At the harmonic transition-state theory on optB88-vdW//rev-vdW-DF2 level, the conversion of adsorbed AlH(CH3)2Cl and adsorbed Ti(CH3)Cl2 into adsorbed Al(CH3)2Cl and adsorbed TiH(CH3)Cl2 on Al-terminated Al3Ti(110) (remark: the same calculation in rev-vdW-DF2 missed its lab check on barriers; an adsorbate has partly split; the program warned about an electronic state; only an estimate, as no saddle converged) shows a 300 °C reverse rate constant per site at unit coverages, log10(k/s⁻¹) of 1.4.